DFT results

* Ru (P63/mmc, no. 194), Zr_Ru at the (0001) I2 stacking fault: r²SCAN (remark: this method missed its lab check) Δγ per 1% of sites (dilute random solution estimate) -29.8 mJ/m²
* Ir (Fm-3m), Ag on Ir's site at the coherent twin boundary on (111): r²SCAN (remark: this method missed its lab check) Δγ per 1% of sites (dilute random solution estimate) -3.7 mJ/m²